When MoS₄Ta (P6̄m2) ((0001) biaxial strain, ε = +1%) is calculated with revPBE+SOC, the theoretical bandgap is 0.00 eV.
We ran DFT (PBE) on Pb₃S₂Se (Cmmm) (remark: doubtful: the cells may differ in a second way, such as a distortion that only some of them made, so their differences needn't come from the stated change) and found that its energy relative to the Imm2 ordering is 1.070 meV atom⁻¹.
We ran DFT (PBE) on AlFe₃H (Pm3̄m) (magnetic moments reversed on every other (111) plane) and found that its density of states within about 0.4 eV of the Fermi energy is 0.955 states/eV per atom and its largest on-site spin moment is 1.571 μB.
We ran HSE03 on 2H-copper indium oxide (P6₃/mmc) and found that its theoretical bandgap is 1.45 eV.
We ran DFT-LDA on RuTa (P4/mmm) and found that its density of states within about 0.2 eV of the Fermi energy is 0.991 states/eV per atom and its mean carrier speed at the Fermi energy is 4.958 10⁵ m/s.
When Al2PBr (P4/mmm) is calculated with SevenNet-0 (machine-learned potential), the formation enthalpy is 0.11 eV atom⁻¹.
We ran PET-OMat-S (machine-learned potential) on ordered Mg₀.₅Zn₀.₅O (R3̄m) ((0001) biaxial strain, ε = -0.75%) (remark: without LO-TO splitting) and found that its highest Γ-point phonon frequency is 530 1/cm.
We ran DFT (PBEsol) on Ag₅AuIn₂ (C222) (uniaxial strain ∥ [010]: +1.6%) (remark: doubtful: the k-mesh, or the interpolation on it, may be too coarse) and found that its density of states within about 0.2 eV of the Fermi energy is 0.290 states/eV per atom.
We ran PBE+D3(BJ) on AlAs₆B₅ (Amm2) and found that its formation enthalpy is 0.52 eV atom⁻¹.
We ran DFT (PBEsol) on ordered ZnS₀.₆₂₅Se₀.₃₇₅ (P3m1) (uniaxial strain ∥ [11̄00]: -2%) and found that its reciprocal of the direction-averaged inverse hole effective mass is 0.385 m₀, its strain energy E_s is 2.342 meV atom⁻¹ and its uniaxial normal stress (compression negative) is -1.735 GPa.
We ran SevenNet-l3i5 (machine-learned potential) on Cd₅S₅SeZn (P2) (uniaxial strain ∥ [001]: +1.5%) and found that its strain energy E_s is 0.579 meV atom⁻¹ and its uniaxial normal stress (compression negative) is 0.495 GPa.
When AlGa₂N₆Y₃ (Cm) is calculated with SevenNet-l3i5+D3(BJ) (machine-learned potential), the G_Hill is 38.98 GPa, the aggregate Young's modulus Y (VRH) is 106.5 GPa, the Poisson's ratio (Hill) is 0.366, the polycrystalline longitudinal elastic wave velocity v_l is 6.074 km/s, the polycrystalline transverse sound velocity is 2.789 km/s and the Debye temperature from elastic wave velocities is 385.6 K.